compound & system & method & remark & result \\
\hline
clean TiN(100) surface & F atom (in F5W; bonded to W) of the adsorbed product of the step WF6 → WF5* + F*, 0.86 nm⁻² coverage & RPBE ΔSCF on r2SCAN+rVV10 geometries & its lab check passed, but had no case like this; the program warned about the relaxation's electronic state; the product may have lower forms & BE(F 1s) relative to the Fermi edge with single-line experimental calibration 684.16 eV \\
clean (001)-oriented C54 TiSi$_2$ surface & F atom (bonded to Si and Ti of the surface) of reacted SF4 (split into S (on Si and Ti), 3 × F (on Ti) and F (on Si and Ti)), 0.64 nm⁻² coverage & PBEsol ΔSCF on r2SCAN+rVV10 geometries & its lab check passed, but had no case like this; the thin slab distorts; the surface is metastable, as it has a lower form; other products may be lower & BE(F 1s) relative to the Fermi edge with single-line experimental calibration 685.17 eV \\
hydroxylated (010) surface of β-Ga$_2$O$_3$ with OH densities of 5.8 nm⁻² (terminal) and 5.8 nm⁻² (bridging) & F atom (bonded to Mo; F-Mo 1.83 Å; one of 2 alike) of intact adsorbed MoF6, 0.73 nm⁻² coverage & PBEsol ΔSCF on r2SCAN+rVV10 geometries & its lab check passed, but had no case like this; at best metastable, as a reacted form is lower; a bond of the surface opens; less sure, as electrons probably drifted into a level that the hole pulls down & E$_B$(F 1s) (adsorbate-free surface E$_{vac}$ = 0, calibrated to one experimental line) 690.55 eV \\
Si4O5N2 on Si(001) & added F atom (bonded to 1 Si at 1.62 Å; 0.6 Å into the Si from the interface) at a regular Si-Si bond with added F (charge 0; spin moment 1 μB; 0.9 Å into the Si from the interface) in a stack & HSE06 ΔSCF & atoms' shifts narrowly missed their lab check; one small model of the interface; the mean of any spin-split line; a bond of the stack has broken & Si-VBM-referenced F 1s binding energy E$_b$ with single-line calibration to experiment 685.22 eV \\